Calculated properties

interfacial Re in the Mo(110)/Ta-TaN(0001) coincidence interface (Ta-terminated TaN, WC structure type), one impurity atom per 1.05 nm², near-coincidence match of 15:14 surface cells, in-plane rotation 0.4°, misfit accommodated by straining TaN 1.4% and -0.7% | r²SCAN (remark: this method missed its lab check; an idealized interface, with no sites tried inside the TaN; the host has moments that may be an artifact) | Δ(2γ_int) per solute atom in the Rice-Wang model, solute on the Mo fracture surface (negative = embrittling) 0.27 eV | change in the Griffith work of interfacial separation due to the solute (solute on the Mo fracture surface) 0.04 J/m²
interstitial N at the metastable form of the coincidence interface of C54 TiSi2(001) with N-terminated TiN(111), one solute atom per 1.38 nm², matched at 7:19 surface cells, rotated by 4.2°, TiN strained by -3.1% and -3.6%, with a the shortest axis and c the longest | r²SCAN (remark: this method missed its lab check; an idealized interface, with no sites tried inside the TiN; the clean interface may be only metastable; the fracture surfaces are metastable; the host has moments that may be an artifact; the conductor would break within itself first) | change in ideal work of separation per segregant atom, Rice-Wang thermodynamic model, segregant on the TiN fracture surface (negative if embrittling) 1.40 eV | change in Griffith work of interfacial separation due to the solute, per unit area, solute on the TiN free surface after cleavage 0.16 J/m²
Cl substituting for Si at the coincidence interface of tetragonal MoSi2(110) with Ti-terminated TiN(111), one solute atom per 0.71 nm², matched at 4:9 surface cells, rotated by 0.1°, TiN strained by 0.9% and 0.6% | RPBE (remark: the same calculation in r2SCAN missed its lab check; an idealized interface, with no sites tried inside the TiN; the conductor would break within itself first) | change in ideal work of separation per segregant atom, Rice-Wang thermodynamic model, segregant on the TiN fracture surface (negative if embrittling) -4.73 eV
Cl substituting for Si at the coincidence interface of tetragonal MoSi2(110) with Si-terminated 3C-SiC(111), one impurity atom per 0.71 nm², near-coincidence match of 4:9 surface cells, in-plane rotation 0.1°, misfit accommodated by straining SiC -2% and -2.3% | PBEsol (remark: the same calculation in r2SCAN missed its lab check; an idealized interface, with no sites tried inside the SiC) | change in ideal work of separation per segregant atom, Rice-Wang thermodynamic model, segregant on the MoSi₂ fracture surface (negative if embrittling) -1.38 eV
Co at the coincidence interface of Ir(111) with Ti-terminated TiN(111), one solute atom per 1.02 nm², matched at 16:13 surface cells, rotated by 13.9°, TiN strained by 0.8% and 0.8% | r²SCAN (remark: this method missed its lab check; an idealized interface, with no sites tried inside the TiN; the conductor would break within itself first) | Δ(2γ_int) per solute atom in the Rice-Wang model, solute on the Ir fracture surface (negative = embrittling) -0.20 eV | change in the Griffith work of interfacial separation due to the solute (solute on the Ir fracture surface) -0.03 J/m²
interfacial Sn at coincident Cu(111)/w-AlN(0001̄) (N-terminated), one impurity atom per 0.72 nm², near-coincidence match of 13:9 surface cells, in-plane rotation 13.9°, misfit accommodated by straining AlN -2.2% and -2.2% | r²SCAN (remark: this method missed its lab check; an idealized interface, with no sites tried inside the AlN; the fracture surfaces are metastable; the conductor would break within itself first; includes a transfer of charge that parted faces wouldn't have) | change in ideal work of separation per segregant atom, Rice-Wang thermodynamic model, segregant on the AlN fracture surface (negative if embrittling) -2.97 eV | change in Griffith work of interfacial separation due to the solute, per unit area, solute on the AlN free surface after cleavage -0.66 J/m²
S substituting for Ni at the metastable form of the coincidence interface of Si-terminated NiSi2(111) with O-terminated α-quartz SiO2(0001), one impurity atom per 0.88 nm², near-coincidence match of 7:4 surface cells, in-plane rotation 19.1°, misfit accommodated by straining SiO₂ 2.4% and 2.4% | RPBE (remark: the same calculation in r2SCAN missed its lab check; an idealized interface, with no sites tried inside the SiO2; the partner has distorted; the clean interface may be only metastable; the fracture surfaces are metastable; the conductor would break within itself first; the bare oxygen-rich face may have a lower form) | change in ideal work of separation per segregant atom, Rice-Wang thermodynamic model, segregant on the NiSi₂ fracture surface (negative if embrittling) -1.69 eV
C at the coherent Cu(111)/bilayer h-BN interface, one impurity atom per 0.66 nm², near-coincidence match of 1:1 surface cells, in-plane rotation 0°, misfit accommodated by straining BN 0.7% and 0.7% | RPBE+D4 (remark: the same calculation in r2SCAN missed its lab check; an idealized interface, with no sites tried inside the BN; includes a transfer of charge that parted faces wouldn't have) | change in ideal work of separation per segregant atom, Rice-Wang thermodynamic model, segregant on the BN fracture surface (negative if embrittling) 4.04 eV
Cl substituting for Ni at the coincidence interface of Si-terminated NiSi2(111) with Ti-terminated TiN(111), one impurity atom per 0.88 nm², near-coincidence match of 7:12 surface cells, in-plane rotation 10.9°, misfit accommodated by straining TiN -2.8% and -2.8% | PBEsol (remark: the same calculation in r2SCAN missed its lab check; an idealized interface, with no sites tried inside the TiN; the conductor would break within itself first) | change in ideal work of separation per segregant atom, Rice-Wang thermodynamic model, segregant on the NiSi₂ fracture surface (negative if embrittling) -1.91 eV
silicon solute at the Σ5 (210)[001] coincidence-site-lattice symmetric tilt boundary in bcc molybdenum, A = 0.89 nm² per solute | RPBE (remark: only its sign in r2SCAN was checked against measurements) | change in ideal work of separation per segregant atom, Rice-Wang thermodynamic model, segregant at its most favourable site on either fracture surface (negative if embrittling) -0.27 eV
C substituting for Si at the coincidence interface of tetragonal MoSi2(110) with β-Si3N4(0001), one impurity atom per 0.53 nm², near-coincidence match of 3:1 surface cells, in-plane rotation 29.9°, misfit accommodated by straining Si₃N₄ 3.1% and 2.8% | PBEsol (remark: the same calculation in r2SCAN missed its lab check; an idealized interface, with no sites tried inside the Si3N4; the fracture surfaces are metastable) | change in ideal work of separation per segregant atom, Rice-Wang thermodynamic model, segregant on the MoSi₂ fracture surface (negative if embrittling) 0.49 eV
F at the fcc Ir Σ5 (210)[001] symmetric tilt GB, A = 0.83 nm² per solute | r²SCAN (remark: only its sign was checked against measurements; a lower, rearranged form isn't counted; the fracture surfaces are metastable) | change in ideal work of separation per segregant atom, Rice-Wang thermodynamic model, segregant at its most favourable site on either fracture surface (negative if embrittling) -3.45 eV | solute-induced change in work of separation, with the solute at its most stable site on either fracture surface -0.67 J/m²
P substituting for Mo at the coincidence interface of tetragonal MoSi2(110) with Ta-terminated WC-type TaN(0001), one solute atom per 0.71 nm², matched at 4:9 surface cells, rotated by 0.1°, TaN strained by 2.8% and 2.5% | r²SCAN (remark: this method missed its lab check; an idealized interface, with no sites tried inside the TaN; the host has moments that may be an artifact; the conductor would break within itself first) | change in ideal work of separation per segregant atom, Rice-Wang thermodynamic model, segregant on the MoSi₂ fracture surface (negative if embrittling) -0.49 eV | change in Griffith work of interfacial separation due to the solute, per unit area, solute on the MoSi₂ free surface after cleavage -0.11 J/m²
Si at the coincidence interface of Ru(0001) with N-terminated wurtzite AlN(000-1), one solute atom per 0.76 nm², matched at 4:3 surface cells, rotated by 30°, AlN strained by 0.5% and 0.5% | RPBE (remark: the same calculation in r2SCAN missed its lab check; an idealized interface, with no sites tried inside the AlN) | Δ(2γ_int) per solute atom in the Rice-Wang model, solute on the Ru fracture surface (negative = embrittling) -0.24 eV
interstitial B solute at the symmetric tilt grain boundary of C11b WSi₂ with boundary plane (114) and tilt axis [11̄0], A = 0.82 nm² per solute | RPBE (remark: not checked against measurements) | Rice-Wang embrittlement energy per solute atom, signed negative for embrittlers and positive for cohesion enhancers, solute not redistributed after cleavage -0.63 eV
Zn at the fcc Rh Σ5 (310)[001] symmetric tilt GB, A = 0.91 nm² per solute | PBEsol (remark: only its sign in r2SCAN was checked against measurements) | Rice-Wang embrittlement energy per solute atom, signed negative for embrittlers and positive for cohesion enhancers, solute not redistributed after cleavage -0.19 eV